Calculated properties

monoclinic YScO₄ [Cm], (010)-plane biaxial strain: +2%, cell clamped out of plane
functional: r2SCAN
energy relative to the unstrained cell: 10.75 meV/atom
mean in-plane stress, positive in tension: 7.060 GPa